Crystal  Case  Theory  Remark  Result
bare Mo(110)  tetrakis(dimethylamido)hafnium adsorbed on a full inhibitor layer of pyridine (bound by pyridine → C5H4N* + ½ H2; 4.6 per nm²), 1.54 nm² cell, gas at 10 Pa  transition-state theory on rev-vdW-DF2//r2SCAN+rVV10  not checked against measurements; with estimated vibrations  log10 of the equilibrium fractional coverage by the intact molecule, ignoring reactions (250 °C) -10.4
gaseous OsS3  name: osmium trisulfide  B2GP-PLYP-D3(BJ)//ωB97X-D3(BJ)  not checked against measurements  vertical ionization energy 9.74 eV; vertical electron affinity 2.17 eV; adiabatic electron affinity 2.38 eV; anion vertical detachment energy 2.33 eV
Mo(C₆H₆)₂* on the Mo/N-terminated β-Mo₂N(001) surface  -  r2SCAN+rVV10//rev-vdW-DF2  the same calculation in rev-vdW-DF2 missed its lab check on binding energies  harmonic free energy of adsorption at 10 Pa (200 °C) -0.69 eV; harmonic free energy of adsorption at 10 Pa (300 °C) -0.42 eV; harmonic free energy of adsorption at 10 Pa (400 °C) -0.15 eV
melt-quenched Ti₃SiN₄ film of about 10 Å thickness between two fcc Rh(111) crystals  the lowest in energy of 3 small samples, listed from the bottom up, close-packed rows parallel, the two leads aligned  r2SCAN  a learned potential made the glass  net Bader charge per area of the lower Rh -4.9 e/nm²; net Bader charge per area of the Ti3SiN4 10.3 e/nm²; net Bader charge per area of the upper Rh -5.5 e/nm²